Simulation summary

compound, system, theory, Bader charge of one Zr atom 2.6 Å from the defect center [e], Bader charge of one Zr atom 2.7 Å from the defect center [e], Bader charge of one O atom 3.1 Å from the defect center [e], average net Bader charge of 3 oxygen atoms at a distance of 3.2 Å from the defect centre [e], Bader charge of one O atom 3.3 Å from the defect center [e], average net Bader charge of 2 oxygen atoms at a distance of 3.5 Å from the defect centre [e]
baddeleyite (ZrO2), "pair made of Ta at the Zr position and the O self-interstitial, in the q = -1 charge state", r2SCAN, 2.66, 2.66, -1.34, -1.35, -1.35, -1.29